DFT results

compound & method & remark & Schottky barrier Φn [eV] & Schottky barrier Φp [eV] \\
\hline
VNi2 on SiGe(100) & r2SCAN with HSE06 band edges & this method failed its lab check & 0.73 & 0.30 \\
V2AlC on Ge(111) & r2SCAN with HSE06 band edges & this method failed its lab check & 0.71 & -0.05 \\